Computed values

Q: What does PBE+U give for Nb2CrO6 (P42/mnm)?
A: The heat of formation is -2.8 eV atom⁻¹.

Task: estimate the PBE result for BiHfKO6Sr (F-43m).
Answer: heat of formation -2.2 eV atom⁻¹

Task: estimate the PBEsol result for AsGa2InN2 (Cm).
Answer: heat of formation -0.2 eV atom⁻¹

Q: What does TPSS give for As2O3Y4 (P-6m2) (remark: doubtful: it includes the strain energy of another functional's geometry)?
A: The heat of formation is -2.4 eV atom⁻¹.